When a magnesium-for-aluminum substitution (Mg_Al) in ordered Ga0.5Al0.5P (Cm, no. 8) is calculated with a hydrogen-like model (on r2SCAN's band mass) (remark: a hydrogen-like estimate), the acceptor transition level relative to the valence band maximum is 0.07 eV and the depth of the deepest CTL from the closest band edge is 0.07 eV.